Calculated properties

Within HSE06 hybrid DFT, Mn$_4$AgSe$_8$ [F-43m, No. 216] is found to have a theoretical E$_{gap}$ of 0.00 eV. Within HSE06 hybrid DFT, AuLi$_2$NaO$_2$ [Pnnm, No. 58] is found to have a theoretical E$_{gap}$ of 3.60 eV. ordered Cs$_{1.5}$Na$_{0.5}$TcO$_4$ [C2/m, No. 12] was studied in HSE06 hybrid DFT, where its theoretical E$_{gap}$ equals 1.83 eV. CrGa$_2$SbO$_8$ [Cmmm, No. 65] was studied in HSE06 hybrid DFT, where its theoretical E$_{gap}$ equals 1.39 eV. MoRhPdPt [P4mm] was studied in r2SCAN meta-GGA, where its theoretical E$_{gap}$ equals 0.00 eV. Within HSE06 hybrid DFT, BeCN$_2$ [I-4m2, No. 119] is found to have a theoretical E$_{gap}$ of 5.01 eV. CrCoIr2 [Pmmn] was studied in r2SCAN meta-GGA, where its theoretical E$_{gap}$ equals 0.00 eV. CrPbF$_5$ [C2/c, No. 15] was studied in HSE06 hybrid DFT, where its theoretical E$_{gap}$ equals 4.90 eV. FeMg$_{14}$CuO$_{16}$ [P4/mmm, No. 123] was studied in HSE06 hybrid DFT, where its theoretical E$_{gap}$ equals 0.00 eV. La3InC [Pm-3m] was studied in r2SCAN meta-GGA, where its theoretical E$_{gap}$ equals 0.00 eV. PdCu$_2$TlBr$_8$ [P2/m, No. 10] was studied in r2SCAN+rVV10, where its theoretical E$_{gap}$ equals 0.00 eV. Within HSE06 hybrid DFT, Ca$_4$AsCl$_5$ [C2/m, No. 12] is found to have a theoretical E$_{gap}$ of 2.55 eV.